Calculated properties

At the r2SCAN level, Nd4Os6O19 in I23 shows a total spin magnetization (SOC included, 4f moments excluded) of 1.75 μB per formula unit.

At the r2SCAN level, Dy2Tl in Pmmn shows a total spin magnetization (SOC included, 4f moments excluded) of 0.88 μB per formula unit.

According to r2SCAN, orthorhombic Pr2Tl in Pmmn has a total spin magnetization (SOC included, 4f moments excluded) of 0.94 μB per formula unit.

At the r2SCAN level, hexagonal LiTb5Sn3 in P6_3/mcm shows a total spin magnetization (SOC included, 4f moments excluded) of 2.61 μB per formula unit.

At the r²SCAN+rVV10 level, rhombohedral Tb7RuI12 in R-3 shows a total spin magnetization (SOC included, 4f moments excluded) of 1.00 μB per formula unit.

According to r2SCAN, Er3Pt in Pnma has a total spin magnetization (SOC included, 4f moments excluded) of 0.45 μB per formula unit.

According to r²SCAN+rVV10, hexagonal Er5Sb3 in P6_3/mcm has a total spin magnetization (SOC included, 4f moments excluded) of 1.11 μB per formula unit.